Computed values

[DFT-PBEsol] Co2Pd2Ni in I4mm: density of states within about 0.2 eV of the Fermi level = 1.120 states/eV per atom, spin polarisation near the Fermi level = -62.80 %, largest spin moment on one atom = 1.780 μB, orbital moment of the most magnetic element = 0.077 μB, shear modulus (Hill average) = 91.06 GPa, Young's modulus (Hill average) = 239.9 GPa
[rev-vdW-DF2] orthorhombic AuAsS in Pca21: calculated band gap = 0.20 eV
[DFT-r2SCAN] GaIn4AsBi4 in R3m: volume = 35.4 Å³ per atom
[rev-vdW-DF2] trigonal WV2S2Se4 in P3m1, strained +1.5% in shear between [11-20] and [1-100]: net moment = 0.19 μB per atom
[DFT-PBEsol] monoclinic Mg3CdHf4Ni6 in Pm: energy of formation = -0.21 eV per atom
[MS1] orthorhombic ordered Sn0.25Ge0.125Si0.625 in Imm2 (remark: doubtful: it includes the strain energy of another functional's geometry): energy of formation = 0.18 eV per atom
[DFT-PBEsol] orthorhombic Co2Pt in Cmcm, -2.4% uniaxial deformation along [100]: volume = 12.0 Å³ per atom
[DFT-PBEsol] wurtzite ZnS in P63mc, +3.6% shear strain between [1-100] and [11-20]: calculated smallest direct gap = 2.068 eV [expt.: unstrained ZnS (2H, P63mc): band gap 3.91 eV (2 K, gap at Gamma)]
[r2SCAN+rVV10] trigonal MoZrSnSe6 in P312: volume = 24.5 Å³ per atom
[DFT (LDA)] tetragonal RhPdBi in P4/nmm: calculated band gap = 0.00 eV
[HSE06+D3] C4H4O2 in P21, +1% biaxial strain in the (001) plane: longest distance from C to its first shell of neighbours = 1.429 Å, strain normal to the (001) plane = -0.910 %
[rVV10] triclinic C20H13Br2P in P-1 (remark: doubtful): hole mass (harmonic mean over directions) = 7.357 m_e